Calculated properties

formula  system  method  remark  lattice heat conductivity for 1 × 10¹⁷ defects per cubic centimetre at 300 K [W/mK]  phonon heat conductivity for 1 × 10¹⁸ defects per cubic centimetre at 300 K [W/mK]  300 K lattice thermal conductivity at a defect density of 1E19 cm-3 [W/mK]  κL at 300 K with 1 × 10²⁰ defects/cm³ [W/mK]
3C-SiC  manganese interstitial, q = +2, 5 unpaired spins, without phonon-carrier scattering  r2SCAN + T-matrix and Boltzmann transport  this method missed its lab check on dopants that give free carriers; the defect's scattering is probably a little low; leaves out scattering by the defect's spin or reorientation; may not be converged in the phonon mesh  504  490  406  224